With PET-OMat-S (machine-learned potential), we obtain for Ga4Al4N7As [Pm] (+1.6% uniaxial strain along [100]) an energy relative to the unstrained cell of 2.390 meV/atom and a uniaxial stress, positive in tension of 3.858 GPa. With DFT (PBEsol), we obtain for TaSbO5 [Pmma] a formation energy of -2.10 eV/atom.